First-principles data

| Compound | Symmetry | Case | Method | Remark | Result |
|---|---|---|---|---|---|
| decomposition of adsorbed CH3CC to adsorbed CH3C and adsorbed atomic carbon on the Ir(111) surface | - | - | r2SCAN+rVV10//rev-vdW-DF2 | the same calculation in rev-vdW-DF2 missed its lab check; the saddle has no imaginary mode on a rigid slab; the barrier may be too low, as DFT didn't follow the whole path | energy barrier for the surface reaction from the adsorbed initial state 0.73 eV |
| InGaZnO4 in the amorphous phase | - | Ga atom (bonded to 4 O; 3.08 Å from the defect) at interstitial H (charge -1; as a hydroxyl; nearest metals In at 2.5 Å, In at 2.5 Å, In at 2.6 Å, Zn at 2.9 Å and Ga at 3.1 Å) | HSE06 on r2SCAN geometries | such values missed their lab check; a learned potential made the glass; metals trap two of the electrons, and in HSE06 such forms are almost never as stable as charge +1; includes a lasting rearrangement of the glass | ⁷¹Ga quadrupolar coupling constant C_Q 13.3 MHz |
| pristine (100) facet of Cu | - | ordered monolayer of the amine C18H39N (R-NH2 → RNH2*, R = octadecyl), 5.26 molecules per nm², 2 per cell | rev-vdW-DF2 | not checked against measurements; not every molecule is bonded to the surface | reaction energy per molecule relative to the uncoated surface and gas-phase molecules (negative = favorable) -2.11 eV; energy change per unit area on reaction of the gas with the uncoated surface (negative if energy is released) -11.1 eV/nm² |
| In-Ga-Zn oxide (amorphous, 1:2:1 metal atomic ratio) | - | O atom (bonded to 1 In and 2 Ga; 3.61 Å from the defect) at interstitial H (charge +1; as a hydroxyl; nearest metals Ga at 2.4 Å, Zn at 2.7 Å, In at 2.7 Å, Ga at 2.8 Å and In at 3.0 Å) | r²SCAN | such values missed their lab check; a learned potential made the glass | NQCC C_Q for ¹⁷O 5.93 MHz; η (EFG) 0.65 |
| TiN(111), with a full layer of NH in the places of the next N | - | etch step *Ti + *NH2 + HF(g) → *Ti-F + NH3(g) (HF turning NH2 into NH3; once the site has reacted with 1 HF), 0.93 nm² cell | rev-vdW-DF2//r2SCAN+rVV10 | not checked against measurements | adsorption energy of the reactant in the initial state, negative when bound -0.47 eV; reaction energy from the separated reactants to the separated products 0.48 eV; energy of the separated products relative to the separated reactants, at the most favourable site found -1.31 eV; reaction energy from the separated reactants to the adsorbed products, before desorption -0.49 eV |
| dissociation of cyclo[CH(SiH)CHCHCHCH]* into cyclo[CH(Si)CHCHCHCH]* and H* on the Si-terminated (011) surface of MnP-type RhSi (axes b < a < c) | - | - | rev-vdW-DF2 | not checked against measurements | ΔrE for separately adsorbed species 0.32 eV |
| CaF2 | Fm-3m | interstitial F, charge -1, atom: Ca with 9 F at 2.34 to 2.59 Å, 2.6 Å from the defect | PBEsol ΔSCF on r2SCAN geometries | such values missed their lab check, which had only other elements | Ca 2p XPS chemical shift relative to the defect-free host -0.44 eV |
| α-quartz SiO2(0001) with a geminal silanol density of 9.7 nm⁻² | - | etch step (*O)SiF3 + MeOH(g) → *OH + SiF3(OCH3)(g) (MeOH breaking the last Si-O back bond; once the site has reacted with 1 HF), 1.44 nm² cell | HSE06-D3(BJ)//r2SCAN+rVV10 | not checked against measurements; a better way to the gas may need less | E_des of the gaseous product 0.32 eV |
| a-In-Zn-O (cation ratio In:Zn = 1:3) | - | Zn atom (bonded to 4 O; 3.62 Å from the defect) at an O vacancy (charge 0; the missing O was bonded to 4 Zn; nearest metals Zn at 1.5 Å, Zn at 1.9 Å, Zn at 2.2 Å, Zn at 2.3 Å and Zn at 3.3 Å) | r²SCAN | such values missed their lab check; a learned potential made the glass; includes a lasting rearrangement of the glass | ⁶⁷Zn C_Q -17.7 MHz; η (EFG) 0.89 |
| OH adsorbed on the Hf/N-terminated HfN(100) surface | - | - | optB88-vdW//rev-vdW-DF2 | the same calculation in rev-vdW-DF2 missed its lab check; the program warned about an electronic state | ΔEf [H2O(g)/H2(g) reference] -1.88 eV |
| the reaction AlCl2* → AlCl* + Cl* on Mo(321) | - | - | harmonic transition-state theory on rev-vdW-DF2 | this method missed its lab check on barriers | log10(kf/s⁻¹) at 200 °C 11.3; log10(kf/s⁻¹) at 300 °C 11.5; log10(kf/s⁻¹) at 400 °C 11.7; common logarithm of the rate constant of the back reaction in s⁻¹ per site, at 300 °C and unit coverages 4.4 |
| the (031) twin boundary in C54 TiSi2 | - | with a the shortest axis and c the longest | RPBE | not checked against measurements | grain boundary energy per unit area 0.669 J/m^2 |